Calculated properties

film of Cu3Au(111) on PtS2(0001)
functional: r²SCAN+rVV10
remark: this method failed a lab check: work of separation
work of separation: 1.15 J m-2

film of La2BiO2(101) on AgYTe2(101)
functional: r²SCAN+rVV10
remark: this method failed a lab check: work of separation
work of separation: 1.11 J m-2

film of NdTe(100) on LaPt2(100)
functional: r²SCAN+rVV10
work of separation: 1.49 J m-2
shortest nearest-neighbour distance across the interface: 2.70 Å
V_CPD: -0.53 eV

I4/m Ta4N5(001) on Im-3m Mo(100)
functional: r²SCAN+rVV10
work of separation: 5.52 J m-2
shortest nearest-neighbour distance across the interface: 2.04 Å
V_CPD: -1.03 eV

film of AlB2-type YSi2(10-11) on VB2(10-11)
functional: r²SCAN+rVV10
work of separation: 2.05 J m-2
shortest nearest-neighbour distance across the interface: 2.08 Å
V_CPD: -0.56 eV

film of NbTe4(100) on Pd5B2(201)
functional: r²SCAN+rVV10
work of separation: 1.57 J m-2
shortest nearest-neighbour distance across the interface: 2.57 Å
V_CPD: 0.19 eV

Ba(110)/HfC(001)
functional: r²SCAN+rVV10
work of separation: 1.18 J m-2
work of adhesion (lesser of the work of separation and twice the metal surface energy): 0.80 J m-2
equilibrium contact angle: 0 °
vertical distance across the interface: 2.81 Å

Fd-3m LaRh2(110) on R-3m RbTmS2(10-11)
functional: r²SCAN+rVV10
remark: this method failed a lab check: work of separation
work of separation: 1.20 J m-2